ScRh2Si (space group No. 139), (100) facet, 8.2 Å thick film / r2SCAN / work function Φ: 3.9 eV
Zr2RhAu6 (space group No. 12), (010) facet, 3.8 Å thick film / r2SCAN / work function Φ: 4.7 eV
WMoAl2N4 (space group P3m1), (11-20) surface, 7.5 Å film / r2SCAN / work function Φ: 3.7 eV
BaRu2O6 (space group No. 55), (100) facet, 6.0 Å thick film / HSE06 / work function Φ: 4.4 eV
HfTa2SnSe8 (space group No. 10), freestanding sheet, layer count 2 / r2SCAN+rVV10 / work function Φ: 5.3 eV
Mg3PtGa3Ge2 (space group P-62m), (10-10) surface, 5.8 Å film / r2SCAN+D3(BJ) / work function Φ: 4.2 eV
BaPtAl2 (space group No. 63), (001) facet, 7.3 Å thick film / PBEsol / work function Φ: 3.5 eV
Sc4Pt2CuZn (space group No. 166), (11-20) facet, 9.2 Å thick film / HISS / work function Φ: 3.8 eV
Ca8Rh (space group No. 225), (111) facet, 12.7 Å thick film / r2SCAN / work function Φ: 2.8 eV
CoPt (space group No. 129), (001) facet, 14.4 Å thick film / r2SCAN / work function Φ: 5.5 eV
Ba2IrO3 (space group No. 71), (010) facet, 6.0 Å thick film / r2SCAN / work function Φ: 3.1 eV
YAuBi2 (space group No. 129), (101) facet, 8.3 Å thick film / mTASK / work function Φ: 3.7 eV
LaCoPdSb2 (space group No. 129), (110) facet, 6.8 Å thick film / PBEsol / work function Φ: 4.0 eV
Ca5Ag (space group No. 123), (110) facet, 5.3 Å thick film / r2SCAN+SOC / work function Φ: 2.7 eV
Ti4Fe2As3, (010) film, about 11 Å thick ({10-10} on the underlying hexagonal axes), with Nb for the outermost Ti / r2SCAN / work function Φ: 4.0 eV
PtAg3, (010)-oriented film, ~8 Å thick ({110} of the parent cubic lattice), outermost Ag replaced by Au / PBEsol / work function Φ: 5.2 eV